{"compound": "a-InGaZnO₄", "system": "Zn atom (bonded to 4 O; 2.36 Å from the defect) at interstitial H (charge -1; as a hydroxyl; nearest metals Zn at 2.4 Å, Ga at 2.4 Å, Zn at 2.7 Å, In at 3.1 Å and In at 3.3 Å)", "method": "LAK on r2SCAN geometries", "remark": "such values missed their lab check; a learned potential made the glass; metals trap two of the electrons, and in HSE06 such forms are almost never as stable as charge +1; includes a lasting rearrangement of the glass; the sign means little, as η is near 1", "zinc-67 quadrupolar coupling C_Q [MHz]": -22.1}